First-principles data

compound & symmetry & functional & result \\
\hline
Li$_{6}$O$_{2}$(O$_{2}$) & #5 & DFT-r2SCAN & volume 8.3 Å³/atom \\
Mg14AlCr3O6(CO3)14 & R3 & DFT-r2SCAN & shear modulus 74 GPa; Young's modulus 185 GPa \\
MgAlGeN$_{3}$ & #4 & DFT-r2SCAN & density 4.09 g/cm³; energy above competing phases 31 meV/atom; cohesive energy 4.93 eV/atom \\
(0001) U$_{2}$Ir$_{3}$Zn surface & #194 & DFT-r2SCAN & surface energy 1.82 J/m2 \\